DFT results

* monoclinic ZnSiPSb [Cc], +0.75% (001) biaxial strain: GGA-PBEsol (remark: doubtful) mean electronic relative permittivity 14.40, long-wavelength refractive index (mean over directions) 3.795
* tetragonal Nb$_4$CN [I$\bar{4}$m2]: HISS density of states within about 0.2 eV of the Fermi level 0.606 states/eV per atom
* rhombohedral La$_4$Cd$_3$Ga [R$\bar{3}$m]: r²SCAN formation energy -0.4 eV/atom
* monoclinic Mg$_2$Si$_2$P$_3$As [C2]: GW (G₀W₀@LDA) calculated band gap 1.9 eV